Simulation summary

Calculations on H on one Ti site 2.2 Å below the TiN(100) surface (H off-centre in the vacancy, vacancy formation energy included) with BEEF-vdW on rescaled rev-vdW-DF2 geometries (remark: the same calculation in rev-vdW-DF2 missed its lab check on pure metals) yield a substitution energy (H taken from gaseous ½ H2, Ti returned to solid Ti) of 3.04 eV.

Calculations on an In atom (bonded to 4 O; to 5 O without the defect; 2.03 Å from the defect) at an O vacancy (charge +2; the missing O was bonded to 3 In; nearest metals In at 2.0 Å, In at 2.5 Å, In at 3.4 Å, In at 3.5 Å and In at 3.7 Å) in In-Zn-O in the amorphous phase (In:Zn at. ratio 2:1) with HSE06 on r²SCAN geometries (remark: such values missed their lab check, which had only other elements; a learned potential made the glass) yield a quadrupole coupling C_Q of ¹¹⁵In of 372 MHz.

With hybrid DFT (HSE06), we obtain for monoclinic (P21/c) Hf0.75Zr0.25O2 with Ti on 3.12% of the cation sites (stress-free, one quasi-random Hf23Zr8TiO64 cell) (remark: not checked against measurements) a calculated band gap (counting any defect levels) of 4.7 eV.

Calculations on one Ne atom in amorphous InGaZnO4 (at one cell's lowest site, centred 2.15 Å from the nearest atom of the undisturbed glass, closest contact Ne to O 2.40 Å) with PBE0-D3(BJ) on r²SCAN+rVV10 geometries (remark: not checked against measurements; a learned potential made the glass) yield a solution energy (from the free gas, negative if bound) of 0.77 eV.

With hybrid DFT (HSE06), we obtain for a complex of Zn incorporated on the Al sublattice and interstitial H in alpha-aluminum oxide (charge +1, spin 1/2, about C1 symmetry, nucleus: Al with 6 O at 1.83 to 2.11 Å, 1.98 Å from the atom with the most spin) (remark: the isotropic part lacks core polarization) a principal ²⁷Al hyperfine value (smallest in size) of -10.7 MHz, a principal ²⁷Al hyperfine value (middle in size) of -13.2 MHz and a principal ²⁷Al hyperfine value (largest in size) of -13.4 MHz.

Calculations on a free-standing 4.1 nm thick (001) film of TaAs (I41md) (28 atomic layers, unlike faces with the top one Ta-terminated, 300 K, current along the more conductive in-plane <100> axis) with RPBE on rescaled r²SCAN geometries (remark: not checked against measurements; the relaxation wasn't fully converged) yield a ballistic conductance per width (Fermi level shifted by -0.2 eV) of 14.2 G₀/nm, a ballistic conductance per width (Fermi level shifted by -0.1 eV) of 12.3 G₀/nm, a ballistic conductance per width (Fermi level shifted by +0.1 eV) of 6.40 G₀/nm and a ballistic conductance per width (Fermi level shifted by +0.2 eV) of 7.02 G₀/nm.

Calculations on a complex of N incorporated on the O sublattice and Ta incorporated on the Hf sublattice in monoclinic hafnia (O site with Hf coordination number 4 and average bond distance 2.20 Å, supercell moment 1 μB for charge +1, 0 μB for charge 0, metastable atomic arrangement for charge +1) with hybrid DFT (HSE06) (remark: one charge is never the lowest (negative U); the host also self-traps holes; such energies were too low in their lab check) yield a vertical emission energy if radiative (hole capture at charge 0) of 0.07 eV and a vertical photoionization energy (hole release from charge +1) of 2.51 eV.

With RPBE//rev-vdW-DF2, we obtain for Mo((CH3)3CN)2(N(CH3)2)2* → Mo(CH3C(CH2)(CH3)N)((CH3)3CN)(N(CH3)2)2* + H* on Mo(110) with 4.6 CO/nm² preadsorbed (lateral cell area: 1.75 nm²) an activation barrier from the adsorbed reactant of 0.93 eV and an energy of the transition state less that on the clean surface, both relative to the gas of 0.27 eV.

Calculations on interstitial Ta in β-silicon nitride (total magnetic moment 0 μB for q = -1 and 1 μB for q = -2, metastable configuration at q = -1) with DFT (r2SCAN) (remark: one charge is never the lowest (negative U); a lower electronic state was found; the same atoms are lower as another defect) yield a mass-weighted displacement ΔQ between the charge states (-1/-2) of 1.19 amu^½ Å and a largest displacement of an atom between the charge states (-1/-2) of 0.08 Å.

With DFT (r2SCAN), we obtain for a Ga atom (bonded to 4 O at 1.83 to 1.88 Å) (the 2nd highest in coupling of 3 such) in amorphous In-Ga oxide (In:Ga = 1:1) (defect-free, quenched sample 8) (remark: such values missed their lab check; a learned potential made the glass) a quadrupole coupling C_Q of ⁷¹Ga of 17.1 MHz and a field-gradient asymmetry η of 0.32.

Calculations on a pair of substitutional silicon (replacing ruthenium) and interstitial hydrogen atoms in Ru (ruthenium metal) (No. 194) (periodic simulation cell of 96 sites) with DFT (r2SCAN) (remark: not checked against measurements; only an order of magnitude, with no vibrational entropy) yield a log10 of the equilibrium pairing constant (the pairs' concentration over the product of the lone atoms', all per host atom, in dilute solution at 100 °C) of 1.6 and a log10 of the equilibrium pairing constant (the pairs' concentration over the product of the lone atoms', all per host atom, in dilute solution at 400 °C) of 1.4.

With HSE06 ΔSCF on r²SCAN+rVV10 geometries, we obtain for an N atom (bonded to 3 H, and to Ga of the surface) of intact adsorbed NH3 on clean GaAs(110) (areal coverage of 0.74 per square nanometer) (remark: its lab check passed, but had no case like this) a core-level N 1s binding energy (from the vacuum level of the adsorbate-free surface, calibrated to one measured line) of 405.40 eV.

With hybrid DFT (HSE06), we obtain for interstitial H in zinc-blende gallium(III) phosphide (total magnetic moment 0 μB for q = +1 and 1 μB for q = 0, metastable configuration at q = +1) (remark: one charge is never the lowest (negative U); such values missed their lab check) a relaxation energy (charge +1, from the geometry of charge 0) of 0.38 eV, a Huang Rhys factor (charge +1, from the geometry of charge 0) of 23, an effective phonon energy (charge +1, along the +1/0 configuration coordinate) of 16 meV, a relaxation energy (charge 0, from the geometry of charge +1) of 0.41 eV, a Huang Rhys factor (charge 0, from the geometry of charge +1) of 23 and an effective phonon energy (charge 0, along the +1/0 configuration coordinate) of 17 meV.

Calculations on an F atom (in C4HF5; bonded to C; F-C 1.32 Å; one of 2 alike) of reacted hexafluorobutadiene (split into C4HF5 (with H from the slab, on N) and F (with no bond to the surface)) on (3NH2 + NH3)/AlN(0001) with one adsorbate on each top-layer Al (areal coverage of 1.00 per square nanometer) with PBEsol ΔSCF on r²SCAN+rVV10 geometries (remark: not checked against measurements; the slab has an unscreened polarization field; other products may be lower) yield a core-level F 1s binding-energy shift (relative to F bonded to C in gaseous C4F6, F-C 1.31 Å) of -2.82 eV.

Calculations on the first transition state in the aqueous cleavage of the In-O bond of In(OH)2(H2O)-OGa(OH)2(H2O) (a cluster model of an oxide of In, Ga, Zn or Sn, such as IGZO or ITO) by F⁻ (3 further explicit waters, etchant at 1 mol/L, a path on which the metal first binds the new group; at this point: In-F forms) with ωB97M-V/SMD//B3LYP-D4 yield a In-F Wiberg bond order (forming bond) of 0.10.

Calculations on S on C's site next to a vacancy of C in 4H-SiC (P63mc) (4H polytype, charge +1, spin 1/2, on the hexagonal site of C and the quasi-cubic site of C, about Cs symmetry, nucleus: Si with 4 C at 1.87 to 1.90 Å, 3.07 Å from the atom with the most spin, mean of 2 alike) with PBEsol on HSE06 geometries yield a net spin on the atom (in its Voronoi cell) of 0.013 electrons.